DFT-PBE run on ordered Hf0.5Ti0.5O2 (Pmn2_1) finished: a = 3.919 Å, b lattice parameter = 6.249 Å, c-axis length = 9.309 Å